DFT results

[RPBE] interstitial O at the coincidence interface of B20 CoSi(001) with Ti-terminated TiN(111), one solute atom per 1.15 nm², matched at 6:15 surface cells, rotated by 0°, TiN strained by 1.5% and -2.4% (remark: not checked against measurements; an idealized interface, with no sites tried inside the TiN; the interface was relaxed in a higher electronic state): ground-state-site segregation energy from an interstitial site in bulk CoSi (negative if energetically favourable) = -3.76 eV